amorphous HfO2 with 6.7 OH per nm², reaction [C6H6N]* + Hf(NO3)4 → NO3* + [C6H6N]Hf(NO3)3 at a full inhibitor layer of aniline (bound by aniline + OH* → C6H6N* + H2O; 4.2 per nm²), less one molecule per cell,, 1.19 nm² cell, gas at 10 Pa
functional: transition-state theory on HSE06-D3(BJ)//r2SCAN+rVV10
remark: not checked against measurements; from a constrained structure, not a true saddle; in the adsorbed product the ligand only bridges to the surface; one patch of a glass that a learned potential made; with estimated vibrations
log10 of the net rate per site in s⁻¹, ignoring competing reactions (150 °C): -8.3
log10 of the net rate per site in s⁻¹, ignoring competing reactions (250 °C): -7.4
log10 of the net rate per site in s⁻¹, ignoring competing reactions (350 °C): -6.8

amorphous SiO$_{2}$ surface with an OH density of 4.1 nm⁻², reaction O-H* + Al(iBu)3 → O-Al(iBu)2* + isobutane (Al(iBu)3 = triisobutylaluminium) at a full inhibitor layer of (dimethylamino)trimethylsilane (bound by SiMe3(NMe2) + H* → SiC3H9* + C2H7N; 2.8 per nm²), less one molecule per cell,, A = 1.45 nm², P = 10 Pa
functional: transition-state theory on optB88-vdW//r2SCAN+rVV10
remark: not checked against measurements; one patch of a glass that a learned potential made; the slab has a lower form; with estimated vibrations
log10 of the net rate per site in s⁻¹, ignoring competing reactions (150 °C): 3.6
log10 of the net rate per site in s⁻¹, ignoring competing reactions (250 °C): 2.2
log10 of the net rate per site in s⁻¹, ignoring competing reactions (350 °C): 1.3

bare TiN(100) surface, reaction [C6H5O3P]H* + Ru(EtCp)2 → [C6H5O3P]Ru(EtCp)* + EtCpH (Ru(EtCp)2 = bis(ethylcyclopentadienyl)ruthenium) at a full inhibitor layer of phenylphosphonic acid (bound by PhPO3H2 → PC6H6O3* + ½ H2; 4.5 per nm²), A = 1.78 nm², P = 10 Pa
functional: transition-state theory on optB88-vdW//r2SCAN+rVV10
remark: not checked against measurements; from a constrained structure, not a true saddle; its electronic state is in doubt; the final products' energy is unknown; with estimated vibrations
log10 of the net rate per site in s⁻¹, ignoring competing reactions (150 °C): -74.7
log10 of the net rate per site in s⁻¹, ignoring competing reactions (250 °C): -60.6
log10 of the net rate per site in s⁻¹, ignoring competing reactions (350 °C): -51.0